Calculations on Ca₃NiIn₃Ge₂ (space group P6̄2m) with r²SCAN yield an electrons per atom (filled shells, Ni 3d) of 9.0, a band centre from the Fermi level (filled shells, Ni 3d) of -1.38 eV, an electrons per atom (filled shells, In 5s) of 1.2, a band centre from the Fermi level (filled shells, In 5s) of -5.62 eV, an electrons per atom (filled shells, In 5p) of 2.4 and a band centre from the Fermi level (filled shells, In 5p) of -2.78 eV. Calculations on CaYPdAu (space group Amm2) with r²SCAN yield a states at the Fermi level of 0.58 per eV per atom. With r²SCAN, we obtain for Mg₁₂In₃Ga (space group P4/mmm) an electrons per atom (filled shells, Ga 4p) of 3.5 and a band centre from the Fermi level (filled shells, Ga 4p) of -2.42 eV. With r²SCAN, we obtain for AgAu₃Zn₄ (space group R3̄m) an interband ε2 (3 eV) of 11 and an interband ε2 (5 eV) of 3.3. Calculations on CaAgGa₂Al (space group I4̄m2) with r²SCAN yield a permittivity at 633 nm (ε1) of 4.5 and a permittivity at 633 nm (ε2) of 20. With r²SCAN, we obtain for Er₅Ni₃Al₃Ge₄ (space group Pmmn) a states at the Fermi level of 0.21 per eV per atom. Calculations on Ca₂NiGa₃ (space group Cm) with r²SCAN yield an absorption of a small sphere in water (400 to 700 nm) of 17 μm²/μm³ and an absorption of a small sphere in water (700 to 1350 nm) of 5.9 μm²/μm³. Calculations on Mg₂Zn₃Sn (space group P6₃/mmc) with r²SCAN (remark: metallic, and in good metals electrons carry most of the heat) yield a bulk over shear modulus of 2.08, a longitudinal sound speed of 4.21 km/s, a transverse sound speed of 2.28 km/s, a mean sound speed of 2.54 km/s, a Debye temperature of 282 K and a minimum lattice thermal conductivity of 0.68 W/(m K).